Crystal	Space group	System	Method	Remark	Result
Ca₂Zn₃InGa₄	C222, No. 21	-	HSEsol	-	electronic DOS in a window of about ±0.4 eV centered on the Fermi energy 0.261 states/eV per atom
HfTi2Ga2	P4/mbm	(100) surface, 14.4 Å film	r2SCAN	-	surface energy σ 2.20 J/m^2
Ta₂WAl	P4/mmm, No. 123	-	HSE06	-	electronic DOS in a window of about ±0.4 eV centered on the Fermi energy 0.410 states/eV per atom
Ti₃InN	R-3m, No. 166	Bi at the Ti position, 1 out of 21	SOGGA11	doubtful: it includes the strain energy of another functional's geometry	substitution energy 3.43 eV
VCuAl	P4/nmm, No. 129	-	SCAN+rVV10	doubtful: it includes the strain energy of another functional's geometry	ΔH_f -0.25 eV/atom
D022 NbPd₃	-	Re at the Pd position (site 1 of 2), 1 out of 27	r2SCAN	-	electronic DOS in a window of about ±0.4 eV centered on the Fermi energy 0.525 states/eV per atom
W₄Al₃InO₁₆	P-1, No. 2	-	r2SCAN	-	ΔH_f -2.42 eV/atom
NbPd2	Immm	(010) surface, 9.8 Å film	TASK	-	electronic DOS in a window of about ±0.2 eV centered on the Fermi energy 0.762 states/eV per atom
LaSnO	-	(100) film, about 10 Å thick (on the ordered crystal's own axes), with Gd for the outermost La	PBEsol	-	work function 3.23 eV
YZrAs	I4/mmm	neutral Zr vacancy, 30-atom cell, from the pure elements	r2SCAN	-	E_f 0.57 eV
double perovskite MgLa₂RhO₆ (010)	-	11.2 Å thick	r2SCAN	-	magnetic moment per atom 0.10 μ_B/atom
Sc2CuGa3	P3m1	-	r²SCAN+D3(BJ)-ATM	-	ΔH_f -0.65 eV/atom